{"compound": "monoclinic Ga₂AlTe₃ (gallium aluminum telluride)", "space_group": "C2/m", "system": "+2.4% uniaxial deformation along [010]", "method": "HSE06+D3(BJ)", "theoretical smallest direct gap [eV]": 1.758}